- antifluorite K2O (Fm-3m), gap: G0W0: G₀W₀@r2SCAN calculated G0W0 direct quasiparticle gap 4.24 eV
- triclinic Ti(SO4)(OH)2 (P-1), gap: G0W0: G₀W₀@r2SCAN calculated G0W0 direct quasiparticle gap 5.89 eV
- hexagonal B6O3N4 (P6_3/m), gap: G0W0: G₀W₀@r2SCAN calculated G0W0 direct quasiparticle gap 7.34 eV
- triclinic K3AgMg4(AsO4)2(PO4)2·4H2O (P1), gap: G0W0: G₀W₀@r2SCAN (remark: may be a smaller cell's indirect gap) calculated G0W0 direct quasiparticle gap 6.41 eV